Calculated properties

| compound | space group | case | functional | remark | E_f [eV/atom] |
|---|---|---|---|---|---|
| YSc2N3 | Immm | - | PBEsol | - | -1.97 |
| monoclinic As2Ga4PSb | Cm, monoclinic | - | PBE | - | -0.29 |
| monoclinic AlGa | Cm, monoclinic | - | PBEsol | - | 0.02 |
| W2Se3Te | C2/m | sheet, 1 layer | PBE+D3(BJ) | - | -0.30 |
| hexagonal Ge2Ni6P | P-62m, hexagonal | - | r2SCAN | doubtful: it includes the strain energy of another functional's geometry | -0.38 |
| orthorhombic BrGe2N | Pmn21, orthorhombic | atomically thin sheet, 1 monolayer | optB88-vdW | doubtful: it includes the strain energy of another functional's geometry | -0.25 |
| monoclinic BaCINS | P21/m, monoclinic | - | revPBE | doubtful: it includes the strain energy of another functional's geometry | -0.85 |
| orthorhombic BiSn | Cmce, orthorhombic | - | PBE+D3 | doubtful: it includes the strain energy of another functional's geometry | 0.03 |
| LiAgBi2O6 | R3 | - | PBEsol | - | -0.91 |
| rhombohedral GeHfN8Si4 | R3m, rhombohedral | - | LDA | - | -1.15 |
| rhombohedral LaSb2Y | R-3m, rhombohedral | - | PBE | - | -1.22 |
| beta-GaAlO3 | C2/m | - | PBEsol | doubtful: it includes the strain energy of another functional's geometry | -2.53 |
| rhombohedral PdPt3Se8 | R-3, rhombohedral | - | PBE | doubtful: it includes the strain energy of another functional's geometry | -0.19 |
| Sb4Se3TeS2 | Pm | - | LDA | - | -0.24 |
| MoS4Se2W2 | - | atomically thin sheet | PET-MAD-S 1.6+D3(BJ) (machine-learned potential) | - | -0.82 |
| orthorhombic Si2TiZr | Pmc21, orthorhombic | - | PET-MAD-S 1.6 (machine-learned potential) | - | -0.86 |